Computed values

crystal & system & functional & ¹⁷O A$_{iso}$ [MHz] & anisotropic ¹⁷O hyperfine coupling constant b (A∥ = a + 2b) [MHz] & eQV_zz/h at the ¹⁷O nucleus [MHz] & net unpaired spin inside the atomic Voronoi polyhedron [electrons] \\
\hline
alpha-Al$_{2}$O$_{3}$ & substitutional Hg on the Al site, charge +1, spin 1, about C3 symmetry, nucleus: O with 3 Al at 1.84 to 1.97 Å and 1 Hg at 2.06 Å, 2.06 Å from the atom with the most spin, mean of 3 alike & DD-PBE0 on HSE06 geometries & -20.1 & -20.0 & -5.92 & 0.216 \\